First-principles data

- CaPb4Se5 (calcium lead selenide) (I4/m): DFT (PBEsol) hole effective mass mh* harmonically averaged over directions 0.264 mₑ, Hill shear modulus 29.26 GPa, aggregate Young's modulus Y (VRH) 74.20 GPa, elastic stiffness constant C11 117.1 GPa, elastic stiffness constant C12 28.31 GPa, elastic stiffness constant C13 13.57 GPa
- AuInTe2 (gold indium telluride) (P1): r²SCAN+D3(BJ) (remark: doubtful) hole effective mass mh* harmonically averaged over directions 0.892 mₑ
- Ti-W-Al compound Ti2WAl3 (Cmmm): PET-OMAD-S (machine-learned potential) Hill shear modulus 69.20 GPa, aggregate Young's modulus Y (VRH) 176.9 GPa, Poisson's ratio (Voigt–Reuss–Hill average) 0.278, longitudinal sound speed in the polycrystalline material 5.896 km s⁻¹, transverse sound velocity vt of the polycrystalline aggregate 3.269 km s⁻¹, Debye temperature from elastic wave velocities 435.7 K
- K2Ca2BiAs (potassium calcium bismuth arsenide) (P4mm), +1.5% biaxial strain in the (001) plane, other dimensions held: DD-r²SCANH calculated lowest direct bandgap 2.163 eV